At the r2SCAN+D4 level, a neutral In vacancy (4-fold site) in MgCdIn4O8 (R3m) (28-atom cell, from the pure elements) shows a formation energy of 8.70 eV. According to r2SCAN+SOC, the neutral Zr_Ta defect in Ta2Zr (Fd-3m, No. 227) (24-atom supercell, Zr-rich conditions) has a formation energy of 0.75 eV. According to DFT (PBEsol), the neutral La_Pd defect in InPd2La2 (P4/mbm, No. 127) (30-atom simulation cell, with respect to the elemental phases) has a formation energy of 2.62 eV. At the DFT (r2SCAN) level, a neutral Ta-on-V antisite (site 2 of 2) in Ta2WV3C6 (C2/m) (24-atom cell, from the pure elements) shows a formation energy of -0.24 eV. At the DFT (PBEsol) level, the neutral V_Si defect in Pd4SrSi (Pmma, No. 51) (24-atom simulation cell, with respect to the elemental phases) shows a formation energy of 2.87 eV. According to vdW-DF-cx, a neutral Pt vacancy in MoPtNi2 (I4/mmm) (32-atom cell, from the pure elements) (remark: doubtful: it includes the strain energy of another functional's geometry) has a formation energy of 2.74 eV. According to PET-OMAD-S (machine-learned potential), the neutral V_Zr defect (site 1 of 2) in InZr4Te8 (R-3m, No. 166) (26-atom simulation cell, with respect to the elemental phases) has a formation energy of 3.02 eV. According to r2SCAN+D3(BJ), a neutral Ag vacancy in Ag2PdO2 (C2/m) (35-atom cell, from the pure elements) (remark: doubtful: it includes the strain energy of another functional's geometry) has a formation energy of 1.17 eV. According to HSE06+D3(BJ), the neutral V_S defect (site 2 of 6) in W2TaS6 (Cm, No. 8) (27-atom simulation cell, with respect to the elemental phases) (remark: doubtful: it includes the strain energy of another functional's geometry) has a formation energy of 3.99 eV. According to r2SCAN+rVV10, the neutral V_Ca defect in Ir3Ca2Si (R-3m, No. 166) (24-atom simulation cell, with respect to the elemental phases) has a formation energy of 3.24 eV. According to DFT (r2SCAN), the neutral V_Te defect (next to 3 Cd and 1 Hg) in HgCd3Se2Te2 (Pm, No. 6) (32-atom simulation cell, with respect to the elemental phases) has a formation energy of 1.69 eV. At the DFT (r2SCAN) level, the neutral O_i defect in FeLa2LiO6 (R-3, No. 148) (40-atom simulation cell, with respect to the elemental phases) (remark: not the ground state) shows a formation energy of 1.94 eV. According to DFT (r2SCAN), a neutral F interstitial in Cs3RbK2Bi2 (P3m1) (32-atom cell, from the pure elements) (remark: doubtful) has a formation energy of -4.72 eV. According to DFT (LDA), a neutral S vacancy (site 4 of 6) in TiSn3S6Se2 (P3m1) (36-atom cell, from the pure elements) (remark: doubtful: it includes the strain energy of another functional's geometry) has a formation energy of 1.38 eV. According to hybrid DFT (HSE06), the neutral Sn_Cd defect (site 2 of 2) in SnCd3Se4 (P4/mmm, No. 123) (32-atom simulation cell, with respect to the elemental phases) (remark: doubtful: it includes the strain energy of another functional's geometry) has a formation energy of 0.50 eV. At the DFT (r2SCAN) level, the neutral V_N defect (next to 6 Zr) in ZrHfCN (P3m1, No. 156) (32-atom simulation cell, with respect to the elemental phases) shows a formation energy of 3.03 eV. According to SCAN+rVV10, the neutral Ag_Se defect in AgPd2Se4 (Fd-3m, No. 227) (56-atom simulation cell, with respect to the elemental phases) (remark: doubtful: it includes the strain energy of another functional's geometry) has a formation energy of 1.21 eV. According to DFT (LDA), the neutral V_Cu defect in CuNi2Sb (Fm-3m, No. 225) (32-atom simulation cell, with respect to the elemental phases) (remark: doubtful: it includes the strain energy of another functional's geometry) has a formation energy of 0.42 eV. At the optB86b-vdW level, the neutral Se_Te defect (site 1 of 3) in Pt3SSe2Te3 (Cm, No. 8) (27-atom simulation cell, with respect to the elemental phases) (remark: doubtful: it includes the strain energy of another functional's geometry) shows a formation energy of -0.02 eV. According to MACE-MPA-0 (machine-learned potential), the neutral V_Bi defect (site 3 of 3) in Bi2Sc3Se (C2/m, No. 12) (36-atom simulation cell, with respect to the elemental phases) has a formation energy of 2.32 eV. At the hybrid DFT (HSE06) level, the neutral V_P defect (site 2 of 4) in Al5GaP6 (R3, No. 146) (48-atom simulation cell, with respect to the elemental phases) shows a formation energy of 4.78 eV. At the DFT (r2SCAN) level, the neutral V_Cl defect in InLiFr2Cl6 (Fm-3m, No. 225) (30-atom simulation cell, with respect to the elemental phases) shows a formation energy of 2.99 eV. At the DFT (r2SCAN) level, the neutral Vac_V defect in PtVZr2 (P4/mmm, No. 123) (32-atom simulation cell, with respect to the elemental phases) (remark: doubtful: the cells may be in different spin or electronic states, so their differences needn't come from the stated change) shows a formation energy of -0.59 eV. According to DFT (PBEsol), the neutral C_Se defect in Y8CTe4Se3 (R-3m, No. 166) (32-atom simulation cell, with respect to the elemental phases) has a formation energy of 2.70 eV. At the DFT (LDA) level, the neutral Ga_As defect (site 2 of 3) in AlGa5As6 (P31m, No. 157) (36-atom simulation cell, with respect to the elemental phases) (remark: doubtful: it includes the strain energy of another functional's geometry) shows a formation energy of 2.10 eV. At the DFT (r2SCAN) level, the neutral V_Ca defect (12-fold site) in IrCa4 (Pm-3m, No. 221) (40-atom supercell, Ca-rich conditions) (remark: doubtful) shows a formation energy of 0.37 eV. At the MACE-MPA-0 (machine-learned potential) level, the neutral V_Ge defect (site 3 of 3) in Mn6HfGe6 (P6/mmm, No. 191) (39-atom simulation cell, with respect to the elemental phases) shows a formation energy of 2.06 eV. At the DFT (r2SCAN) level, the neutral V_Pt defect (next to 4 Pt and 8 Zn) in Zn6Pt5Rh (P2/m, No. 10) (24-atom simulation cell, with respect to the elemental phases) shows a formation energy of 1.33 eV. At the TM level, the neutral Mo_W defect in MoW2NbS8 (Imm2, No. 44) (24-atom simulation cell, with respect to the elemental phases) (remark: doubtful: it includes the strain energy of another functional's geometry) shows a formation energy of -0.24 eV. At the r2SCAN+rVV10 level, the neutral Ni_Al defect in AlNiRh2 (P4/mmm, No. 123) (32-atom simulation cell, with respect to the elemental phases) shows a formation energy of 2.56 eV. At the DFT (r2SCAN) level, the neutral V_Ba defect (next to 9 Ba, 2 In and 2 Mg) in InMg2Ba6 (Fmmm, No. 69) (27-atom simulation cell, with respect to the elemental phases) shows a formation energy of 1.55 eV. At the DFT (r2SCAN) level, a neutral O vacancy (site 1 of 3) in HfSi2O6 (C2/c) (36-atom cell, from the pure elements) shows a formation energy of 6.65 eV.